Calculated properties

Within DFT-PBEsol, Ti4VAl3 (space group I4/mmm) is found to have a V/N of 15.5 Å³ per atom.

WGaCl<sub>6</sub> (space group F-43m) was studied in DFT-HSE06, where its V/N equals 29.2 Å³ per atom.

Within DFT-PBEsol, Sr<sub>4</sub>AuZn<sub>3</sub> (space group Pmm2) is found to have a V/N of 29.6 Å³ per atom.

Within MACE-MPA-0+D3(BJ) (machine-learned potential), ZnGeO<sub>3</sub> (space group P2<sub>1</sub>/m) is found to have a V/N of 12.4 Å³ per atom.